Compound  Space group  Method  Result
PuI2Cl  Immm  r2SCAN+rVV10 shifted to the HSE06 gap  theoretical E_onset − E_g 0.79 eV; photon energy at which the direct absorption coefficient reaches 10 μm⁻¹ 3.39 eV; direct absorption coefficient at 589 nm 0.00 per μm; maximum theoretical PV efficiency for a 0.5-micrometer-thick absorber (direct absorption only) 2.1 %
NbV4Ga  Cmmm  r2SCAN  resistivity–mean free path product along the worst axis 24.0 ×10⁻¹⁶ Ω m²
Sc2PtAlS  P4/nmm  r2SCAN  reflectance dip wavelength 550 nm; R at the reflectance dip 39 %
La2RuIr3Si4  P-4m2  r2SCAN  principal EFG component V_zz at the La site 3.17 ×10²¹ V/m²; EFG asymmetry parameter η at the La site 0.49; abs(C_Q) for La 15.8 MHz; highest nuclear quadrupole resonance frequency of lanthanum 3.30 MHz; principal EFG component V_zz at the Ru site 8.87 ×10²¹ V/m²; EFG asymmetry parameter η at the Ru site 0.00
Ba2MgIn  Cmcm  r2SCAN  site-resolved magnetic moment (Ba) 0.08 μB
Na3AmF8  I4/mmm  r2SCAN  convex hull distance ΔE_hull 0.0 meV per atom; E_coh 4.14 eV per atom; crystallographic density D_x 4.97 g/cm3; formation enthalpy with spin-orbit coupling -3.141 eV per atom
PbAu2F8  I422  r2SCAN  convex hull distance ΔE_hull 0.0 meV per atom; E_coh 3.14 eV per atom; crystallographic density D_x 6.76 g/cm3; formation enthalpy with spin-orbit coupling -1.605 eV per atom
AsO2  Pnma  r2SCAN+rVV10  bulk/shear modulus ratio 1.93; P-wave velocity V_P 4.12 km s⁻¹; transverse acoustic velocity 2.28 km s⁻¹; average sound velocity 2.54 km s⁻¹; Debye temperature θ_D 318 K; glass limit of κ_lat 0.86 W/mK
AgBiOS  P4/nmm  r2SCAN + spin-orbit coupling  valence-band spin splitting 0.00 meV; k-linear spin-splitting coefficient of the valence band 0.00 eV Å; spin-orbit-induced spin splitting in the conduction band 0.00 meV; coefficient α of the linear-in-k spin splitting in the conduction band 0.00 eV Å
W5RhIr6  Immm  r2SCAN  mean atomic volume 14.7 Å³/atom
LaRu2Si2  I4/mmm  r2SCAN  ħω_p 4.19 eV; √⟨v_F²⟩ 5.73 ×10⁵ m/s; bulk resistivity × electron mean free path 16.8 ×10⁻¹⁶ Ω m²; minimum plasma frequency 3.37 eV; maximum plasma frequency 5.49 eV; resistivity–mean free path product along the best axis 10.3 ×10⁻¹⁶ Ω m²
CaWON2  P1  r2SCAN  E_coh with spin-orbit coupling 5.93 eV per atom